strontium tantalum oxynitride (No. 31)
functional: DFT (r2SCAN)
elastic tensor component C44: 57.0 GPa
elastic tensor component C55: 110 GPa
elastic tensor component C66: 107 GPa

UCo3B2 (No. 191)
functional: DFT (r2SCAN)
elastic tensor component C11: 430 GPa
elastic tensor component C12: 124 GPa
elastic tensor component C13: 170 GPa
elastic tensor component C33: 379 GPa
elastic tensor component C44: 136 GPa

Zr4CS (No. 12)
functional: DFT (r2SCAN)
remark: elastically unstable
elastic tensor component C44: 98.6 GPa
elastic tensor component C55: 93.4 GPa
elastic tensor component C66: -0.5 GPa
elastic tensor component C15: -6.2 GPa
elastic tensor component C25: 24.1 GPa
elastic tensor component C35: -19.6 GPa

Cr2Pt9Zn (No. 123)
functional: DFT (r2SCAN)
elastic tensor component C11: 328 GPa
elastic tensor component C12: 189 GPa
elastic tensor component C13: 193 GPa
elastic tensor component C33: 326 GPa
elastic tensor component C44: 112 GPa
elastic tensor component C66: 109 GPa

Zr4Pt2N (No. 227)
functional: DFT (r2SCAN)
elastic tensor component C11: 320 GPa
elastic tensor component C12: 114 GPa
elastic tensor component C44: 64.3 GPa

LaNi6Si4 (No. 187)
functional: DFT (r2SCAN)
elastic tensor component C11: 270 GPa
elastic tensor component C12: 138 GPa
elastic tensor component C13: 118 GPa
elastic tensor component C33: 286 GPa
elastic tensor component C44: 79.8 GPa

CaLaY4 (C2/m)
functional: DFT (r2SCAN)
elastic tensor component C44: 21.3 GPa
elastic tensor component C55: 18.3 GPa
elastic tensor component C66: 21.4 GPa
elastic tensor component C15: 3.6 GPa
elastic tensor component C25: -5.6 GPa
elastic tensor component C35: 1.6 GPa

Rh4Zn3Al (No. 123)
functional: DFT (r2SCAN)
elastic tensor component C11: 300 GPa
elastic tensor component C12: 154 GPa
elastic tensor component C13: 154 GPa
elastic tensor component C33: 291 GPa
elastic tensor component C44: 117 GPa
elastic tensor component C66: 115 GPa

Hf4CN2 (No. 12)
functional: DFT (r2SCAN)
elastic tensor component C44: 133 GPa
elastic tensor component C55: 139 GPa
elastic tensor component C66: 125 GPa
elastic tensor component C15: 5.2 GPa
elastic tensor component C25: -3.1 GPa
elastic tensor component C35: -5.4 GPa

Mg3ZnSe4 (No. 215)
functional: r²SCAN+rVV10
elastic tensor component C11: 69.2 GPa
elastic tensor component C12: 47.0 GPa
elastic tensor component C44: 27.7 GPa

cesium peroxydisulfate (No. 14)
functional: DFT (r2SCAN)
elastic tensor component C44: 5.3 GPa
elastic tensor component C55: 9.7 GPa
elastic tensor component C66: 14.7 GPa
elastic tensor component C15: -2.7 GPa
elastic tensor component C25: -1.8 GPa
elastic tensor component C35: -3.4 GPa

C24H22N4O6 (No. 2)
functional: r²SCAN+rVV10
elastic tensor component C45: 4.8 GPa
elastic tensor component C46: 2.8 GPa
elastic tensor component C56: 0.8 GPa

C18H12N2O4Zn (No. 2)
functional: r²SCAN+rVV10
elastic tensor component C45: -1.0 GPa
elastic tensor component C46: 0.4 GPa
elastic tensor component C56: 1.2 GPa

Hf3SnO8 (No. 3)
functional: DFT (r2SCAN)
elastic tensor component C46: -3.8 GPa

C7H3KN2O6 (No. 15)
functional: r²SCAN+rVV10
elastic tensor component C11: 18.2 GPa
elastic tensor component C12: 7.1 GPa
elastic tensor component C13: 14.2 GPa
elastic tensor component C22: 52.5 GPa
elastic tensor component C23: 19.1 GPa
elastic tensor component C33: 33.7 GPa

Rh4Pt5Cu (P4/mmm)
functional: DFT (r2SCAN)
elastic tensor component C11: 410 GPa
elastic tensor component C12: 151 GPa
elastic tensor component C13: 194 GPa
elastic tensor component C33: 325 GPa
elastic tensor component C44: 130 GPa
elastic tensor component C66: 86.8 GPa